RPBE gives a single Rh adatom at an A-type step on Rh(111) with In in every other edge site (remark: the added element's arrangement is assumed) an energy at the lower step edge relative to the terrace of -1.020 eV. DFT (PBEsol) gives an adsorbed Cu monomer at a type-B step (triangular microfacet) on Ir(111) an energy at the lower step edge relative to the terrace of -0.709 eV.